Computed values

Al2MoNi (No. 225) was studied in PBEsol, where its N(E) within ~0.2 eV of E_F equals 0.847 states/eV per atom and its average Fermi velocity equals 3.800 10⁵ m/s.
Within PBEsol, CaSb2Zn2 (No. 164) (at 0.5 GPa) is found to have a N(E) within ~0.2 eV of E_F of 0.047 states/eV per atom.
Within PBE, FeSi-type AlPt (at 6 GPa) is found to have a N(E) within ~0.2 eV of E_F of 0.157 states/eV per atom.
Heusler Ni2ScSn (No. 225) was studied in LDA, where its N(E) within ~0.2 eV of E_F equals 0.618 states/eV per atom and its average Fermi velocity equals 3.802 10⁵ m/s.